- MgSn2 (R32), In substituting for Mg, 1 in 8: BEEF-vdW (remark: doubtful) density of states within about 0.4 eV of the Fermi energy 0.439 states/eV per atom
- titanium ruthenium aluminum carbide Ti$_6$RuAlC$_4$ (P-6m2), Si dopant on an Al site, 1 in 4: r²SCAN+D3(BJ)-ATM density of states within about 0.4 eV of the Fermi energy 0.359 states/eV per atom
- YPdAl$_5$ intermetallic (P4/mmm), neutral vacancy on the Al sublattice (12-fold site), 28-atom cell: DFT-LDA density of states within about 0.4 eV of the Fermi energy 0.292 states/eV per atom
- W2TiMoS8 (Pmm2), As substituting for S (next to 2 Mo and 1 W), 1 in 32: GGA-PBEsol density of states within about 0.4 eV of the Fermi energy 0.382 states/eV per atom
- Ag$_2$In intermetallic (P-62m), Cd dopant on an In site (site 1 of 2), 1 in 9: HISS (remark: doubtful: the k-mesh, or the interpolation on it, may be too coarse) density of states within about 0.4 eV of the Fermi energy 0.212 states/eV per atom
- Sc3Pd7 (P-1), Cd substituting for Pd (site 4 of 4), 1 in 21: r²SCAN density of states within about 0.4 eV of the Fermi energy 0.300 states/eV per atom
- Ta2Ru3Co3 (P4mm): HSE12 density of states within about 0.4 eV of the Fermi energy 0.528 states/eV per atom
- Sr2RuCoSi2 (P-4m2), neutral Si-on-Co antisite, 24-atom cell: OFR2 density of states within about 0.4 eV of the Fermi energy 0.644 states/eV per atom
- Sn2Cd2PbSeTe4 (Cmmm): TPSS density of states within about 0.4 eV of the Fermi energy 0.164 states/eV per atom
- Ta$_4$Re$_2$MoIr intermetallic (Pmmm): DFT-LDA density of states within about 0.4 eV of the Fermi energy 0.504 states/eV per atom
- Fe2Si (P-3m1), Ge substituting for Si, 1 in 12: HSE density of states within about 0.4 eV of the Fermi energy 0.361 states/eV per atom, electron spin polarization in an energy window around E$_F$ -29.55 %, total spin moment per cell 53.29 μ_B, highest spin moment of any atom 2.972 μ_B
- niobium carbide Nb$_2$C (Pbcn), Mo dopant on a Nb site, 1 in 16: GGA-PBEsol density of states within about 0.4 eV of the Fermi energy 0.483 states/eV per atom
- Sc3Pd12Al (P4/mmm), Au substituting for Pd (site 2 of 5), 1 in 24: r²SCAN density of states within about 0.4 eV of the Fermi energy 0.596 states/eV per atom
- barium rhodium germanide BaRh$_3$Ge$_2$ (P6/mmm): optB88-vdW density of states within about 0.4 eV of the Fermi energy 0.408 states/eV per atom
- Pd2Sn (P-62m): r²SCAN density of states within about 0.4 eV of the Fermi energy 0.275 states/eV per atom
- Lu$_2$Sc$_2$CS$_3$ (Cmmm): TM density of states within about 0.4 eV of the Fermi energy 0.299 states/eV per atom